Calculated properties

CdZn3Se4 (space group Cm), neutral Zn vacancy (site 3 of 3), 32-atom cell by r²SCAN -> mean outward shift of the defect site's first shell of neighbours -0.056 Å, largest shift of a host atom 0.258 Å
Cs2LiAlCl6 (space group P-3m1) by LDA -> calculated widest gap near the Fermi level 4.440 eV, calculated gap between filled and empty levels 4.440 eV
Nb2Fe3Co (space group P6_3/mmc), zinc at the iron position, site fraction 1/18 by BEEF-vdW (remark: doubtful: it includes the strain energy of another functional's geometry) -> substitution energy 0.29 eV
(100) WPt3 surface (space group Pmmn), t_film = 4.5 Å by r²SCAN -> work function 5.42 eV